According to a test of r2SCAN+U+rVV10's magnetic order (no splitting calculated), wurtzite CoO has a HSE06-calculated average altermagnetic (AM) splitting of opposite-spin bands of 0.000 eV.
At the r²SCAN level, thorium cobalt hydride (ThCoH₄) (P2₁/m, #11) shows a maximum local moment m_max of 0.85 Bohr magnetons, a magnetization of 0.00 T, a Fermi-level spin polarization magnitude of 0.0 % and a magnetic energy difference ΔE = E_other − EFM (lowest-energy other order) of -35 meV per magnetic atom.